Simulation summary

With SevenNet-l3i5 (machine-learned potential), we obtain for tetragonal Pb2SnS3 (I4/mmm, No. 139) a V/N of 26.4 A^3/atom.
Calculations on trigonal ReHfSi (P31m, No. 157) with optB88-vdW yield a DOS within ~0.4 eV of EF of 0.284 states/eV per atom.
With HSE03, we obtain for a free-standing 2D crystal of monoclinic PbGeBr2I2 (P2/m, No. 10) (2-layer) an E_vac − E_VBM of 6.80 eV.
With DFT-LDA, we obtain for tetragonal ZnMgO2 (1 1 0) (P4/mmm, No. 123) (10.5 Å thick) a specific surface energy of 1.01 J/m².
With GGA-PBE, we obtain for monoclinic Nb2TaN3 (0 1 0) (Cm, No. 8) (8.8 Å thick) a DOS within ~0.2 eV of EF of 0.519 states/eV per atom.
Experiment gives undoped AlN (adamantine, P63mc) a band gap of 6.2 eV (300 K). With HSE, we obtain for an O atom occupying a N lattice site in layered hexagonal aluminium nitride (P63/mmc, No. 194) (substitution level 1/24) a calculated widest band gap in the vicinity of the Fermi level of 4.514 eV and a calculated electronic gap between occupied and empty levels of 0.000 eV.
With PET-OMat-S (machine-learned potential), we obtain for a neutral missing Ge atom (site 4 of 4) in monoclinic SnSi2Ge3 (Cm, No. 8) (36-atom supercell, referenced to the pure elements) an E_form of 3.35 eV.
With LAK, we obtain for a Cd atom occupying a Zn lattice site in MoSi2-type ZnTi2 (substitution level 1/9) (remark: doubtful: it includes the strain energy of another functional's geometry) a substitutional energy of 0.87 eV.
Calculations on the (100) surface of FeCl2 (P42/mnm) (5.9 Å film) with GGA-PBE (remark: not the ground state) yield a mean nearest-neighbour (NN) spacing of 2.363 Å, a slab thickness between the outermost nuclei of 5.208 Å and a minimum interatomic distance of 2.361 Å.
With HSE03, we obtain for a neutral missing Rb atom in hexagonal RbNiCl3 (rubidium nickel trichloride) (P63/mmc, No. 194) (30-site supercell) a calculated widest band gap in the vicinity of the Fermi level of 3.280 eV, a calculated electronic gap between occupied and empty levels of 0.000 eV, a total magnetic moment per cell of 11 Bohr magnetons and a maximum local spin moment of 1.585 Bohr magnetons.
With PET-OMat-S (machine-learned potential), we obtain for trigonal AlGa2As3 (11-20) (P3m1, No. 156) (8.0 Å thick) a specific surface energy of 0.60 J/m².
With GGA-PBEsol, we obtain for tetragonal RhLi4H4 (0 0 1) (I4/m, No. 87) (8.0 Å thick) a slab thickness between the outermost nuclei of 6.018 Å and a minimum interatomic distance of 1.699 Å.
Calculations on tetragonal TiHfSr2O6 (I4/m, No. 87) with RPBE (remark: doubtful: it includes the strain energy of another functional's geometry) yield an enthalpy of formation of -3.06 eV atom⁻¹.
With GGA-PBE, we obtain for a Cl atom occupying a S lattice site in tetragonal Cd2SSe (P4/mmm, No. 123) (substitution level 1/8) (remark: doubtful: it includes the strain energy of another functional's geometry) a substitutional energy of -0.88 eV.
With HSEsol, we obtain for a (11-20) film of CdGeN2 (about 8 Å thick (on the ordered crystal's own axes), with Pb for the outermost Cd) a calculated minimum direct energy gap of 1.447 eV.
With vdW-DF, we obtain for tetragonal TiZrSr2O6 (1 0 0) (I4/m, No. 87) (11.2 Å thick) a calculated minimum direct energy gap of 3.059 eV.